| Crystal | Symmetry | Functional | Result |
|---|---|---|---|
| C₇H₆AuCl₃N₂ | Cc | r2SCAN+rVV10 | hydrogen 1s occupation number per atom 0.6; VBM-referenced center of mass of the occupied H 1s partial DOS -5.78 eV; chlorine 3p occupation number per atom 5.4; VBM-referenced center of mass of the occupied Cl 3p partial DOS -1.63 eV |
| C₁₁H₁₆N₄O | P1̄ | r2SCAN+rVV10 | carbon 2p occupation number per atom 2.8; VBM-referenced center of mass of the occupied C 2p partial DOS -5.14 eV; hydrogen 1s occupation number per atom 0.6; VBM-referenced center of mass of the occupied H 1s partial DOS -5.51 eV; oxygen 2p occupation number per atom 4.8; VBM-referenced center of mass of the occupied O 2p partial DOS -3.82 eV |